Simulation summary

| Formula | System | Method | Remark | Result |
|---|---|---|---|---|
| m-ZrO2 | Zr-site Si adjacent to Zr-site Sr (Si_{Zr}–Sr_{Zr}), charge -2, C1 symmetry, local vibrational mode: the 2nd highest of 3, mainly a stretch of O-Si | RPBE at r2SCAN's lattice | its lab check passed, but had no case like this; the structure may be metastable in r2SCAN | harmonic wavenumber 894 cm-1 |
| ferroelectric o-phase (Pca21) Hf0.5Zr0.5O2 (001) layer between two grounded Ti-terminated TiN (111) contacts | 8 cation planes thick, ordered alloy, rock-salt TiN strained to fit the film, abrupt single-domain model, polarization counted from cubic fluorite, with Pt in place of the metal of the electrode's first plane at its top interface, polarized away from the top interface, at the interface that the polarization points away from | r2SCAN+rVV10 | not checked against measurements; an electrode reconstructed; the film became distorted at an interface; the film reconstructed here | interlayer spacing between the last cation layer of the film and the first electrode layer 2.96 angstrom; buckling of the first electrode layer 0.74 angstrom; total Bader charge in the interface-side half of the electrode slab -0.66 e/nm²; Bader atomic charge averaged over the film's outermost O atoms -1.18 e; signed distance from the film's outermost cation plane to its outermost oxygen atom (outward positive) 1.13 angstrom |